Calculated properties

Compound & Symmetry & System & Theory & Remark & Result \\
\hline
molybdenum rhenium tin sulfide MoReSn$_{2}$S$_{8}$ & Pmm2, #25 & - & LAK & doubtful: it includes the strain energy of another functional's geometry & heat of formation -0.29 eV atom⁻¹ \\
PbZn$_{5}$S$_{3}$Se$_{3}$ & Cm, #8 & - & PET-MAD-S 1.6+D3(BJ) (machine-learned potential) & - & frequency of the lowest Γ-point optical mode (negative values denote imaginary frequencies) 16.40 cm^-1 \\
SnPbSSe & R3m, #160 & - & SCAN & - & cell volume per atom 27.3 Å³/atom \\
PbZnSeTe & R3m, #160 & - & DFT-r2SCAN & - & m$_{h}$* (harmonic average over directions) 0.578 m_0 \\
intermetallic Ag$_{2}$Cu$_{3}$InSn$_{2}$ & Pm, #6 & [001]–[010] shear strain: +4.5% & WC & - & density of states within about 0.2 eV of the Fermi energy 0.330 states/eV per atom \\
lithium lanthanum titanium oxide LiLaTi$_{2}$O$_{6}$ & I$\bar{4}$2m, #121 & 9 GPa & mBJ & - & m$_{h}$* (harmonic average over directions) 3.089 m_0 \\
ordered InSe$_{0.75}$S$_{0.25}$ & P3m1, #156 & - & PBE+D3(BJ) & - & elastic constant C$_{13}$ 11.86 GPa; elastic constant C$_{33}$ 37.64 GPa; elastic constant C$_{44}$ 7.52 GPa \\
SrBaO2 & R-3m & at 4 GPa & PET-MAD-S 1.6 (machine-learned potential) & - & Hill-averaged shear modulus G$_{H}$ 52.23 GPa; Hill-averaged Young's modulus 132.9 GPa; elastic constant C$_{11}$ 162.8 GPa; elastic constant C$_{12}$ 59.90 GPa; elastic constant C$_{13}$ 68.26 GPa; elastic constant C$_{33}$ 156.3 GPa \\